Calculated properties

Formula  Space group  System  observed  Theory  Result
BeZn$_4$S$_5$  No. 119  -  -  r2SCAN  lattice parameter along the a axis 3.726 angstrom; c lattice constant 26.63 angstrom; calculated density 3.870 g/cm^3; average nearest-neighbour interatomic distance 2.276 angstrom
Mg2CdZn3Te6  P3m1  +0.8% biaxial strain in the (0001) plane  -  r2SCAN  lattice parameter along the a axis 4.480 angstrom; c lattice constant 21.86 angstrom; calculated density 4.906 g/cm^3; average nearest-neighbour interatomic distance 2.711 angstrom; d$_{min}$(Mg–first shell) 2.769 angstrom; longest Mg–X distance (X = first-shell neighbor) 2.793 angstrom
TiCoPtAl  F222  -  -  r2SCAN  lattice parameter along the a axis 5.556 angstrom; b-axis lattice constant 5.558 angstrom; c lattice constant 7.026 angstrom; calculated density 10.07 g/cm^3; average nearest-neighbour interatomic distance 2.635 angstrom; average nearest-neighbor distance around Co (CN = 12) 2.683 angstrom
BeHgS$_2$  No. 115  -1.5% [001] uniaxial strain  -  r2SCAN  lattice parameter along the a axis 3.734 angstrom; c lattice constant 5.595 angstrom; calculated density 5.827 g/cm^3; average nearest-neighbour interatomic distance 2.252 angstrom; d$_{min}$(Hg–first shell) 2.536 angstrom; longest Hg–X distance (X = first-shell neighbor) 2.536 angstrom
Zr$_2$Ir  No. 140  -  a = 6.512, c = 5.673 Å  r2SCAN  lattice parameter along the a axis 6.504 angstrom; c lattice constant 5.779 angstrom; calculated density 10.18 g/cm^3; average nearest-neighbour interatomic distance 2.805 angstrom
In2Ga3As3Bi2  R3m  -  -  r2SCAN  lattice parameter along the a axis 4.305 angstrom; c lattice constant 53.61 angstrom; calculated density 6.261 g/cm^3; average nearest-neighbour interatomic distance 2.581 angstrom
ordered In$_{0.5}$Ga$_{0.5}$P$_{0.5}$Sb$_{0.5}$  No. 156  biaxial ε$_∥$ = -2%, (0001) plane  -  r2SCAN  lattice parameter along the a axis 4.140 angstrom; c lattice constant 7.159 angstrom; calculated density 5.271 g/cm^3; average nearest-neighbour interatomic distance 2.541 angstrom; d$_{min}$(In–first shell) 2.545 angstrom; longest In–X distance (X = first-shell neighbor) 2.714 angstrom
A15 Mo$_3$Al  No. 223  -  a = 4.95 Å (A15), density 8.2 g/cm³  r2SCAN  lattice parameter along the a axis 4.945 angstrom; calculated density 8.645 g/cm^3; average nearest-neighbour interatomic distance 2.546 angstrom
zinc-blende CdTe  F-43m  -  a = 6.481 Å (zincblende, 298 K), density 5.85 g/cm³ (cubic)  r2SCAN  lattice parameter along the a axis 6.558 angstrom; calculated density 5.653 g/cm^3; average nearest-neighbour interatomic distance 2.840 angstrom; d$_{min}$(Te–first shell) 2.840 angstrom; longest Te–X distance (X = first-shell neighbor) 2.840 angstrom
Ca$_6$Se$_3$O$_2$  No. 12  biaxial ε$_∥$ = +0.5%, (001) plane  -  r2SCAN  lattice parameter along the a axis 6.628 angstrom; b-axis lattice constant 11.88 angstrom; c lattice constant 6.683 angstrom; calculated density 3.362 g/cm^3; average nearest-neighbour interatomic distance 2.598 angstrom; d$_{min}$(Se–first shell) 2.823 angstrom
ordered Mg$_{0.4}$Zn$_{0.6}$S$_{0.2}$Te$_{0.8}$  No. 160  biaxial ε$_∥$ = +1.5%, (11$\bar{2}$0) plane  -  r2SCAN  lattice parameter along the a axis 4.347 angstrom; c lattice constant 53.62 angstrom; calculated density 4.527 g/cm^3; average nearest-neighbour interatomic distance 2.610 angstrom; d$_{min}$(S–first shell) 2.473 angstrom; longest S–X distance (X = first-shell neighbor) 2.603 angstrom
3R-NbSe$_2$  -  -  a = 3.45 Å (3R); NbSe2 (hexagonal, P63/mmc): density 6.3 g/cm³ (298 K)  r²SCAN+D3(BJ)  lattice parameter along the a axis 3.458 angstrom; c lattice constant 19.14 angstrom; calculated density 6.302 g/cm^3; average nearest-neighbour interatomic distance 2.597 angstrom